First-principles data

Task: estimate the DFT (PBEsol) result for Hf2ZrCBN [Pm, monoclinic] (superlattice with 1/1 periodicity).
Answer: mean separation ⟨d⟩ between nitrogen and its 6 closest neighbors 2.323 angstrom and mean separation ⟨d⟩ between boron and its 6 closest neighbors 2.335 angstrom